First-principles data

* hydroxylated monoclinic HfO2(-111), with 2.3 terminal OH and 2.3 bridging OH per nm², surface Hf atom (bonded to 6 O, and to Br of the adsorbate; 1.5 Å below the adsorbate-free surface's top heavy atom; one of 2 alike) beside intact adsorbed SiBr4, coverage 0.76 per nm²: HSE06 ΔSCF on r2SCAN+rVV10 geometries (remark: its lab check passed, but had no case like this; partly dissociated, with a bond stretched by over 18%; at best metastable, as a reacted form is lower; less sure for a transition metal in a compound) Hf 4f7/2 relative binding energy (substrate line set to zero) 0.31 eV